amorphous Si3N4, surface groups: 4.3 NH2/nm² + 4.3 NH/nm², reaction Mo(CO)6 → MoC6O6(NH2)* (in which the surface's Si-N bond parts, with what it took from the surface in brackets) at a full inhibitor layer of butanoic acid (bound by nPrCOOH + NH2* → C4H7O2* + NH3; 4.3 per nm²), less one molecule per cell,, slab cell with a surface area of 1.16 nm² | r2SCAN+rVV10 (remark: not checked against measurements; its edge-sharing tetrahedra may be unusually reactive; one patch of a glass that a learned potential made; the slab has a lower form) | apparent activation energy relative to the separated reactants: 1.14 eV | surface reaction barrier starting from the adsorbed state: 1.79 eV | inhibitor-induced shift in transition-state energy (inhibited minus uninhibited surface, each at its best site): 0.15 eV | reaction energy from the separated reactants to the adsorbed products: -0.40 eV
Si36F8O68 model of FSG (SiOF) containing 7 atom % F, reaction Si-O + H2 → Si-H + H-O of one molecule with one Si-O bond, one site picked for a low-lying product, d(Si–O) = 1.63 Å, ∠Si–O–Si = 123°, attacked Si bound to 4 O, leaving O to 2 Si | rev-vdW-DF2 on r2SCAN+rVV10 geometries (remark: barely checked against measurements; the glass is a bond-switching model; probably about 0.2 eV too low, to judge by coupled cluster on molecules) | E(TS) − E(free molecule) − E(empty glass): 2.10 eV | energy barrier relative to the most stable pre-reaction complex at the bond: 2.08 eV
amorphous Ta2O5 surface with an OH density of 4.7 nm⁻², reaction O-H* + MoO2Cl2 → O-MoOCl2(OH)* at a full inhibitor layer of butylphosphonic acid (bound by BuPO3H2 + OH* → PC4H10O3* + H2O; 4.7 per nm²), less one molecule per cell,, slab cell with a surface area of 1.27 nm² | HSE06-D3(BJ)//r2SCAN+rVV10 (remark: not checked against measurements; a surface atom is drawn up, over an unknown barrier; an unconfirmed saddle; one patch of a glass that a learned potential made; the reference layer relaxed to a lower form; the slab has a lower form) | apparent activation energy relative to the separated reactants: 0.91 eV | surface reaction barrier starting from the adsorbed state: 2.21 eV | inhibitor-induced shift in transition-state energy (inhibited minus uninhibited surface, each at its best site): 2.66 eV
a-Al2SiO5, reaction Si-O + H2O → Si-OH + H-O of one molecule with one Si-O bond, for one representative 1.6 Å Si–O bond, attacked Si coordinated by 4 O, leaving O by 2 Si, Si–O–Si angle 137° | r2SCAN+rVV10 (remark: barely checked against measurements; a learned potential made the glass; other bonds change too; probably about 0.2 eV too low, to judge by coupled cluster on molecules; the search is unsure in glasses with a metal; the attacked bond doesn't fully break; a higher saddle may lie on the way) | E(TS) − E(free molecule) − E(empty glass): 1.55 eV
clean (0001) surface of ruthenium, reaction Ru(EtCp)(NC4H4) → Ru(EtCp)* + NC4H4* (Ru(EtCp)(NC4H4) = (ethylcyclopentadienyl)(pyrrolyl)ruthenium) at a full inhibitor layer of (dimethylamino)trimethylsilane (bound by SiMe3(NMe2) → SiC5H14N* + ½ H2; 1.9 per nm²), slab cell with a surface area of 1.57 nm² | r2SCAN+rVV10 (remark: not checked against measurements; the inhibitors move aside, over an unknown barrier; the top may be a constrained point on the way into the layer) | apparent activation energy relative to the separated reactants: -0.45 eV | inhibitor-induced shift in transition-state energy (inhibited minus uninhibited surface, each at its best site): 3.15 eV
clean (111) surface of copper, reaction Hf(NMe2)4 → C8H23HfN4* + H* (by C-H scission; Hf(NMe2)4 = tetrakis(dimethylamido)hafnium) at a full inhibitor layer of 1-octanethiol (bound by OctSH → C8H17S* + ½ H2; 6.1 per nm²), less one molecule per cell,, slab cell with a surface area of 1.48 nm² | rev-vdW-DF2//r2SCAN+rVV10 (remark: not checked against measurements; from a constrained structure, not a true saddle) | apparent activation energy relative to the separated reactants: 4.51 eV | surface reaction barrier starting from the adsorbed state: 5.04 eV
clean (110) surface of tungsten, reaction HfCpCl3 → C5H4Cl3Hf* + H* (by C-H scission; HfCpCl3 = trichloro(cyclopentadienyl)hafnium), slab cell with a surface area of 1.13 nm² | optB88-vdW//r2SCAN+rVV10 (remark: r2SCAN+rVV10 missed its lab check on barriers; a lower path may exist) | apparent activation energy relative to the separated reactants: -2.20 eV
clean (110) surface of molybdenum, reaction Mo(cht)(CO)3 → Mo(cht)(CO)2* + CO* (Mo(cht)(CO)3 = tricarbonyl(cycloheptatriene)molybdenum) at a full inhibitor layer of butylphosphonic acid (bound by BuPO3H2 → PC4H10O3* + ½ H2; 5.9 per nm²), slab cell with a surface area of 1.54 nm² | optB88-vdW//r2SCAN+rVV10 (remark: not checked against measurements; a structure isn't fully relaxed; a surface atom is drawn up, over an unknown barrier; from a constrained structure, not a true saddle) | apparent activation energy relative to the separated reactants: 5.18 eV | surface reaction barrier starting from the adsorbed state: 5.81 eV | inhibitor-induced shift in transition-state energy (inhibited minus uninhibited surface, each at its best site): 9.82 eV
amorphous SiO2 surface with an OH density of 4.1 nm⁻², reaction O-H* + MoO2Cl2 → O-MoO2Cl* + HCl at a full inhibitor layer of 1,2,4-triazole (bound by triazole + OH* → C2H2N3* + H2O; 3.4 per nm²), slab cell with a surface area of 1.45 nm² | optB88-vdW//r2SCAN+rVV10 (remark: not checked against measurements; one patch of a glass that a learned potential made; the slab has a lower form) | apparent activation energy relative to the separated reactants: 1.37 eV | surface reaction barrier starting from the adsorbed state: 2.47 eV | reaction energy from the separated reactants to the adsorbed products: 1.03 eV | overall energy change of reaction from isolated reactants to isolated products: 0.74 eV
clean TiN(100) surface, reaction MoO2Br2 → MoO2Br* + Br* at a full inhibitor layer of acetylacetone (enol) (bound by Hacac → C5H7O2* + ½ H2; 3.4 per nm²), less one molecule per cell,, slab cell with a surface area of 1.78 nm² | r2SCAN+rVV10 (remark: not checked against measurements; from a constrained structure, not a true saddle; the top may be a constrained point on the way into the layer) | apparent activation energy relative to the separated reactants: -1.19 eV | inhibitor-induced shift in transition-state energy (inhibited minus uninhibited surface, each at its best site): 3.00 eV
amorphous TiO2 surface with an OH density of 4.1 nm⁻², reaction MoCl5 → MoCl4* + Cl* at a full inhibitor layer of bis(dimethylamino)dimethylsilane (bound by SiMe2(NMe2)2 + H* → SiC4H12N* + C2H7N; 2.0 per nm²), slab cell with a surface area of 1.46 nm² | HSE06-D3(BJ)//r2SCAN+rVV10 (remark: not checked against measurements; its electronic state is in doubt; one patch of a glass that a learned potential made) | apparent activation energy relative to the separated reactants: -0.66 eV | inhibitor-induced shift in transition-state energy (inhibited minus uninhibited surface, each at its best site): 0.91 eV
amorphous HfO2 surface with an OH density of 6.7 nm⁻², reaction O-H* + HfCp2Cl2 → O-Hf(C5H5)Cl2* + CpH (HfCp2Cl2 = dichlorobis(cyclopentadienyl)hafnium) at a full inhibitor layer of (dimethylamino)trimethylsilane (bound by SiMe3(NMe2) + H* → SiC3H9* + C2H7N; 2.5 per nm²), less one molecule per cell,, slab cell with a surface area of 1.19 nm² | ωB97M-V//r2SCAN+rVV10 (remark: not checked against measurements; from a constrained structure, not a true saddle; one patch of a glass that a learned potential made) | apparent activation energy relative to the separated reactants: 1.24 eV | surface reaction barrier starting from the adsorbed state: 2.48 eV | inhibitor-induced shift in transition-state energy (inhibited minus uninhibited surface, each at its best site): 1.90 eV